Computed values

Compound; System; Method; Remark; Result
bare Mo(110); C atom (bonded to 3 H and C) of intact adsorbed HNEtMe, coverage 0.89 per nm²; r2SCAN on r2SCAN+rVV10 geometries; -; "ground-state partial charge on C from Bader analysis 0.02 e; atoms-in-molecules (AIM) charge on C with the core vacancy present and its charge counted -1.12 e; extra electrons in the adsorbate's Bader volumes with the core hole relative to the ground state (overestimate of charge transfer) 0.37"
hydroxyl-terminated hexagonal La₂O₃(0001) with a surface OH density of 10.0 nm⁻²; "C atom (in C9H24HfN3; bonded to 3 H and N; one of 3 alike) of the adsorbed product of the step O-H* + Hf(NEtMe)4 → O-Hf(NEtMe)3* + HNEtMe, 0.83 nm⁻² coverage"; r2SCAN on r2SCAN+rVV10 geometries; "one of several forms of this termination; the surface is metastable, as it has a lower form; the product may have lower forms; a little less sure, as it converged slowly"; "atoms-in-molecules (AIM) charge on C with the core vacancy present and its charge counted -0.76 e; extra electrons in the adsorbate's Bader volumes with the core hole relative to the ground state (overestimate of charge transfer) 0.12"
(100)-oriented Si₀.₅Ge₀.₅ in the 2×1 dimer reconstruction with one chemisorbed H at every dimer atom; C atom (bonded to 2 H, and to Si and Ge of the surface) of intact adsorbed CH2, 0.82 nm⁻² coverage; r2SCAN on r2SCAN+rVV10 geometries; "one random arrangement of the alloy; partly dissociated, with a bond stretched by over 18%; at best metastable, as a reacted form is lower; a bond of the surface opens"; "ground-state partial charge on C from Bader analysis -1.01 e; atoms-in-molecules (AIM) charge on C with the core vacancy present and its charge counted -1.49 e; extra electrons in the adsorbate's Bader volumes with the core hole relative to the ground state (overestimate of charge transfer) 0.60"
clean monoclinic HfO₂(-111) surface; "C atom (in C2H6N; bonded to 3 H and N; one of 2 alike) of the adsorbed product of the step Ta(NMe2)5 → Ta(NMe2)4* + NMe2*, 0.76 nm⁻² coverage"; r2SCAN on r2SCAN+rVV10 geometries; the product may have lower forms; "ground-state partial charge on C from Bader analysis 0.43 e; atoms-in-molecules (AIM) charge on C with the core vacancy present and its charge counted -0.72 e; extra electrons in the adsorbate's Bader volumes with the core hole relative to the ground state (overestimate of charge transfer) 0.20; range of initial-state C 1s core-level shifts among like atoms (max − min) 0.19 eV"
bare AlN(10-10); "C atom (in C6H18N3Ti; bonded to 3 H and N; C-N 1.47 Å; one of 5 alike) of the adsorbed product of the step Ti(NMe2)4 → Ti(NMe2)3* + NMe2*, coverage 1.08 per nm²"; r2SCAN on r2SCAN+rVV10 geometries; the product may have lower forms; "ground-state partial charge on C from Bader analysis 0.30 e; atoms-in-molecules (AIM) charge on C with the core vacancy present and its charge counted -0.80 e; extra electrons in the adsorbate's Bader volumes with the core hole relative to the ground state (overestimate of charge transfer) 0.19; range of initial-state C 1s core-level shifts among like atoms (max − min) 0.16 eV"
bare NiSi(010), in the setting Pnma, whose b is the shortest axis; C atom (bonded to 2 H and O, and to Si of the surface) of intact adsorbed HCHO, coverage 0.89 per nm²; r2SCAN on r2SCAN+rVV10 geometries; "the thin slab distorts; the surface is metastable, as it has a lower form"; "ground-state partial charge on C from Bader analysis -0.13 e; atoms-in-molecules (AIM) charge on C with the core vacancy present and its charge counted -0.79 e; extra electrons in the adsorbate's Bader volumes with the core hole relative to the ground state (overestimate of charge transfer) 0.47"
hydroxylated α-Al2O3(0001), with 15.3 bridging OH per nm²; "C atom (in a molecule with no bond to the surface; bonded to 3 H and O) of intact adsorbed Hf(MeCp)2Me(OMe), coverage 0.73 per nm²"; r2SCAN on r2SCAN+rVV10 geometries; -; "ground-state partial charge on C from Bader analysis 0.56 e; atoms-in-molecules (AIM) charge on C with the core vacancy present and its charge counted -0.56 e; extra electrons in the adsorbate's Bader volumes with the core hole relative to the ground state (overestimate of charge transfer) 0.06"
bare W(110); "C atom (bonded to 2 H, N and C; one of 3 alike) of intact adsorbed Hf(NEtMe)4, coverage 0.67 per nm²"; r2SCAN on r2SCAN+rVV10 geometries; -; "ground-state partial charge on C from Bader analysis 0.28 e; atoms-in-molecules (AIM) charge on C with the core vacancy present and its charge counted -0.78 e; extra electrons in the adsorbate's Bader volumes with the core hole relative to the ground state (overestimate of charge transfer) 0.58; range of initial-state C 1s core-level shifts among like atoms (max − min) 0.31 eV"
bare Ta(110); "C atom (bonded to 3 H and Si; one of 3 alike) of intact adsorbed SiMe3(NMe2), coverage 0.81 per nm²"; r2SCAN on r2SCAN+rVV10 geometries; -; "ground-state partial charge on C from Bader analysis -0.71 e; range of initial-state C 1s core-level shifts among like atoms (max − min) 0.36 eV"
α-cristobalite SiO2(101) with 4.9 single silanols per nm²; "C atom (in C10H10O3Y; bonded to H, O and 2 C; one of 2 alike) of the adsorbed product of the step O-Y(C5H5)2* + O3 → O-Y(C5H5)(C5H5O3)* (earlier: YCp3 binds at O-H and loses Cp as CpH), coverage 0.61 per nm²"; r2SCAN on r2SCAN+rVV10 geometries; the product may have lower forms; "ground-state partial charge on C from Bader analysis 0.42 e; atoms-in-molecules (AIM) charge on C with the core vacancy present and its charge counted -0.60 e; extra electrons in the adsorbate's Bader volumes with the core hole relative to the ground state (overestimate of charge transfer) 0.08; range of initial-state C 1s core-level shifts among like atoms (max − min) 0.07 eV"
4H-SiC; carbon self-interstitial paired with silicon-site vanadium, 4H phase, q = +3, Si lattice site with 4 Si–C distances of 1.88–1.89 Å; r2SCAN meta-GGA; -; "C Bader charge (one atom, 0.9 Å from the defect center) -0.49 e; C Bader charge (one atom, 1.5 Å from the defect center) -1.46 e; 2-atom average QTAIM charge for the lower-valued of 2 kinds of C site 2.1 Å from the defect centre -2.22 e; Bader charge of one C atom 2.1 Å from the defect center (higher value of the 2 types at that distance) -1.56 e; Si Bader charge (one atom, 2.9 Å from the defect center) 2.53 e; C Bader charge (one atom, 2.9 Å from the defect center) -2.58 e"
bare GaN(10-10); "C atom (in C2H5Al; bonded to 3 H and C) of reacted AlEt3 (split into C2H5Al (on Ga and N) and 2 × C2H5 (on Ga)), coverage 1.01 per nm²"; r2SCAN on r2SCAN+rVV10 geometries; other products may be lower; "ground-state partial charge on C from Bader analysis -0.01 e; atoms-in-molecules (AIM) charge on C with the core vacancy present and its charge counted -1.09 e; extra electrons in the adsorbate's Bader volumes with the core hole relative to the ground state (overestimate of charge transfer) 0.15"
bare β-Si3N4(0001); "C atom (bonded to O and Mo; C-O 1.13 Å, C-Mo 2.14 Å) of intact adsorbed Mo(CO)6, coverage 0.67 per nm²"; r2SCAN on r2SCAN+rVV10 geometries; "the surface is metastable, as it has a lower form; at best metastable, as a reacted form is lower"; ground-state partial charge on C from Bader analysis 1.04 e